Calculated properties

Cs2CaCd2S4 in C2/m
functional: PET-OMAD-S (machine-learned potential)
E_form: -1.21 eV atom⁻¹

Li2AlGaSe4 in Pc, No. 7
functional: DFT (PBEsol)
E_form: -0.97 eV atom⁻¹

stibnite Sb2S3 in Pnma, No. 62, two-dimensional crystal, 1L
functional: MACE-MPA-0 (machine-learned potential)
remark: doubtful: it includes the strain energy of another functional's geometry
E_form: -0.23 eV atom⁻¹

BaAgCuSb2 in P4/nmm, No. 129
functional: optB88-vdW
remark: doubtful: it includes the strain energy of another functional's geometry
E_form: -0.47 eV atom⁻¹

Ag3Al in R-3m, No. 166
functional: DFT (PBEsol)
E_form: -0.05 eV atom⁻¹

WMo4S10 in Cm, No. 8, two-dimensional crystal, 1L
functional: rVV10
E_form: -0.87 eV atom⁻¹

La2W3O12 in C2/c, No. 15
functional: r2SCAN meta-GGA
E_form: -2.88 eV atom⁻¹
experiment: formation enthalpy -4540 kJ/mol

Pt3S2Se4, two-dimensional crystal
functional: AM05
remark: doubtful: it includes the strain energy of another functional's geometry
E_form: -0.31 eV atom⁻¹